Within r2SCAN meta-GGA, SrPt2In (Pmma) is found to have a width of hyperbolic range of 0.00 eV and a mean interband ε2 from 800 to 2500 nm of 29.